compound  symmetry  case  observed  theory  remark  result
nickel  #139  -  Ni (Fm-3m): saturation moment per atom 0.616 μB (near 0 K)  WC  -  net magnetic moment 0.60 μB per atom
Pd2SiGe  Pmc21  -  -  r²SCAN  doubtful: it includes the strain energy of another functional's geometry  formation energy -0.45 eV per atom
La₂Y₂Si₃ (lanthanum yttrium silicide)  #187  at 3 GPa  -  r²SCAN  -  volume 30.0 Å³ per atom
FeVP₂S₆  #5  at 3 GPa  -  r²SCAN  -  theoretical band gap 0.94 eV
GeSi₁₁  #156  -  -  MACE-MPA-0 (machine-learned potential)  -  bulk modulus 85 GPa
Hf₃SnO₈ (hafnium tin oxide)  #115  -  -  GGA-PBEsol  -  theoretical band gap 2.61 eV
LiAsSe2  C2/m  started as P-1  -  GGA-PBEsol  -  shortest distance from Li to another atom 2.705 Å
Ge₂Si₃  #8  -  -  GFN1-xTB (tight binding)  -  volume 22.9 Å³ per atom
Al₂GaP₂As  #44  +1.5% shear strain between [001] and [100]  -  GGA-PBEsol  -  lowest optical phonon at the zone centre (negative if imaginary) 97.11 cm⁻¹
barium diselenide  #139  -  -  GGA-PBEsol  doubtful: it relaxed to a cell whose proportions differ from the given one's by over 8%  lowest optical phonon at the zone centre (negative if imaginary) 49.00 cm⁻¹
Sn5SeTe4  I4/mmm  -  -  MACE-MPA-0 (machine-learned potential)  -  formation energy -0.32 eV per atom
Mg₃GeO₄  #8  +3% biaxial strain in the (010) plane  -  rev-vdW-DF2  -  longest distance from Ge to its first shell of neighbours 1.902 Å; strain normal to the (010) plane -1.203 %